## Si(111), with one H on each top Si atom, etch step (*Si)3SiH + I(g) → (*Si)3Si• + HI(g) (I• taking H), 1.15 nm² cell
HSE06-D3(BJ)//r2SCAN+rVV10 with a ωB97M-V cluster correction results
remark: r2SCAN+rVV10 missed its lab check on barriers; semilocal DFT tends to lower or remove radicals' barriers; the saddle may be that of another motion
Ea (from the adsorbed state): 0.31 eV
overall reaction barrier, taken as the greatest climb from any state to a later one on the energy profile including desorption: 0.53 eV